Computed values

Calculations on Cl replacing Te (ClTe) (site 3 of 8) in ordered Mg₀.₁₂₅Cd₀.₈₇₅Te (space group Cm, monoclinic) (on 1 of 24 sublattice sites) with r2SCAN+D4+SOC (remark: doubtful: it includes the strain energy of another functional's geometry) yield a substitution energy of 0.48 eV.
Calculations on Sn replacing As (SnAs) in Cu₂AsO₄ (space group I4₁/amd, tetragonal) (on 1 of 4 sublattice sites) with PET-OMat-S (machine-learned potential) yield a substitution energy of -0.50 eV.
With PET-MAD-S 1.6 (machine-learned potential), we obtain for In replacing Sb (InSb) in BaSbAs₂ (space group C2/m, monoclinic) (on 1 of 8 sublattice sites) a substitution energy of 0.18 eV.
Calculations on Ir substituting for Si in Ni2SiO4 (space group Fd-3m) (1 in 4) with HSE06 hybrid DFT yield a substitution energy of 9.29 eV.
Calculations on Mn replacing Ni (MnNi) in ScNi₄Ga (space group F4̄3m, cubic) (on 1 of 16 sublattice sites) with r2SCAN+rVV10 yield a substitution energy of 0.13 eV.
Calculations on P substituting for O (6-fold site) in Ca6SnO8 (space group Fm-3m) (1 in 16) with DFT-LDA (remark: doubtful: it includes the strain energy of another functional's geometry) yield a substitution energy of 8.79 eV.
Calculations on As replacing N (AsN) (next to 3 In, 2 Sc and 1 Y) in ordered YSc₀.₅In₀.₅N₂ (space group Pmm2, orthorhombic) (on 1 of 16 sublattice sites) with r2SCAN meta-GGA yield a substitution energy of 2.47 eV.
Calculations on Hf replacing Ti (HfTi) (6-fold site) in LiScTi₂O₆ (space group R3, rhombohedral) (on 1 of 8 sublattice sites) with r2SCAN meta-GGA yield a substitution energy of -1.05 eV.
With GGA-PBEsol, we obtain for Ir replacing Fe (IrFe) (site 1 of 2) in β-FeSi₂ (on 1 of 8 sublattice sites) a substitution energy of 0.44 eV.
With HSE06+D3(BJ), we obtain for vanadium replacing Ta (site 1 of 3) in 4H(a)-TaSe₂ (on 1 of 12 sublattice sites) (remark: doubtful: it includes the strain energy of another functional's geometry) a substitution energy of -0.60 eV.
With GAM, we obtain for Ge replacing In (GeIn) in Ba₂InSbO₆ (space group Fm3̄m, cubic) (on 1 of 4 sublattice sites) (remark: doubtful: it includes the strain energy of another functional's geometry) a substitution energy of 1.18 eV.
Calculations on Pb replacing Mn (PbMn) in Sr₂Mn₂O₅ (space group Pbam, orthorhombic) (on 1 of 8 sublattice sites) with SCAN+rVV10 (remark: not the ground state; doubtful: it includes the strain energy of another functional's geometry) yield a substitution energy of 3.76 eV.
Calculations on Zn replacing In (Zn_In) in InVSe₂ (space group P6̄m2, hexagonal) (on 1 of 9 sublattice sites) with GGA-PBEsol yield a substitution energy of 0.61 eV.
Calculations on vanadium replacing Ti in Ba₂TiFeO₆ (space group Fm3̄m, cubic) (on 1 of 4 sublattice sites) with r2SCAN+rVV10 yield a substitution energy of 1.03 eV.
Calculations on Au replacing Co (AuCo) in Fe₄CoAl₅ (space group P4/mmm, tetragonal) (on 1 of 4 sublattice sites) with PET-OMat-S (machine-learned potential) yield a substitution energy of 0.58 eV.
Calculations on Rh substituting for Mg (site 1 of 2) in Mg2SiO4 (space group P-3m1) (1 in 12) with MS2 (remark: doubtful: it includes the strain energy of another functional's geometry) yield a substitution energy of 6.26 eV.